Al2Ca2InPd5 (P4/mbm); r2SCAN meta-GGA; interband ε2 at 3 eV 5.6; interband ε2 at 5 eV 5.6
CaF4Ge (Amm2); HSE06 hybrid DFT; calculated minimum direct band gap 6.03 eV; calculated Eg^SOC 5.19 eV
HgZnGeS4 (I-4); r2SCAN meta-GGA; formation energy relative to the convex hull 30 meV per atom; E_coh 3.01 eV per atom; crystal density 4.92 g/cm3; ΔHf (incl. SOC) -0.497 eV per atom
Cl6Rb2V (Immm); r2SCAN+U+rVV10 shifted to the HSE06 gap; long-wavelength refractive index 1.90; ε∞ 3.60; 589 nm refractive index 2.00; optical anisotropy Δn in the long-wavelength limit 0.054; birefringence (λ = 589 nm) 0.075; optical absorption edge at 1 μm⁻¹ (direct transitions only) 2.70 eV